{"compound": "cubic InP", "space_group": "F-43m", "system": "(110) face, 16.6 Å film", "method": "GGA-PBEsol", "surface energy per unit area [J m-2]": 0.68, "observed": "surface energy 0.86 J/m² (single crystal, (110) face, indentation bend fracture)"}
{"compound": "ScInGaAlN4", "space_group": "P2/m", "system": "neutral Sc-on-In antisite, 32-atom cell", "method": "LDA", "theoretical max. energy gap near EF [eV]": 1.923, "theoretical energy separation between the highest filled and lowest empty states [eV]": 1.923}
{"compound": "PbSnSe2Te", "space_group": "R3m", "system": "freestanding sheet, 2 layers", "method": "rVV10", "cleavage energy Ecl [J m-2]": 0.53}
{"compound": "BaCdO2", "space_group": "P4/mmm", "method": "r²SCAN", "remark": "doubtful", "mean density of states in a window of roughly ±0.4 eV centred on EF [states/eV per atom]": 0.092}
{"compound": "Co2Cu", "space_group": "I4/mmm", "method": "MEAM (force field)", "incompressibility [GPa]": 180}
{"compound": "cubic AlAs", "system": "(110) face, 14.1 Å film", "method": "GGA-PBEsol", "surface energy per unit area [J m-2]": 0.82}
{"compound": "Hf2ZrCN", "space_group": "R3m", "method": "SevenNet-0 (machine-learned potential)", "V/N [Å³/atom]": 15.0}
{"compound": "1T-PtSe2", "space_group": "P-3m1", "system": "freestanding sheet, 2 layers", "method": "LDA", "E_vac − E_CBM [eV]": 4.85}
{"compound": "Hf2Se3Te", "space_group": "P-3m1", "system": "Se-site N (site 1 of 3), 16.7% N", "method": "optB88-vdW", "mean density of states in a window of roughly ±0.4 eV centred on EF [states/eV per atom]": 0.383}
{"compound": "InSb", "system": "thin film exposing the (110) face, about 9 Å thick", "method": "r2SCAN+D3(BJ)", "E_vac − E_CBM [eV]": 3.84}
{"compound": "Sn3GeSi2N8", "space_group": "Pm", "method": "GGA-PBE", "theoretical max. energy gap near EF [eV]": 1.001, "theoretical energy separation between the highest filled and lowest empty states [eV]": 1.001}
{"compound": "Cr", "system": "thin film exposing the (001) face, about 10 Å thick, with Mn for the outermost Cr", "method": "GGA-PBE", "remark": "doubtful", "mean density of states in a window of roughly ±0.2 eV centred on EF [states/eV per atom]": 0.608, "spin polarisation of the electronic states near the Fermi level [%]": 2.06, "maximum site-projected spin moment [μB]": 3.161}
{"compound": "Cs2CrS2", "space_group": "Ibam", "method": "GGA-PBE", "mean density of states in a window of roughly ±0.4 eV centred on EF [states/eV per atom]": 0.440, "spin polarisation of the electronic states near the Fermi level [%]": 98.71, "maximum site-projected spin moment [μB]": 3.217}
{"compound": "ZrSn2S3Se3", "space_group": "Cm", "system": "freestanding sheet, 1 layer", "method": "LDA", "remark": "doubtful", "ionization potential [eV]": 6.10}
{"compound": "HfSiSe", "space_group": "P4/nmm", "system": "(100) surface, 9.0 Å film", "method": "r²SCAN", "surface energy per unit area [J m-2]": 1.71}
{"compound": "GeSb2Te4", "space_group": "R-3m", "system": "Sb-site Bi, 1 in 8", "method": "GGA-PBEsol", "mean density of states in a window of roughly ±0.4 eV centred on EF [states/eV per atom]": 0.425}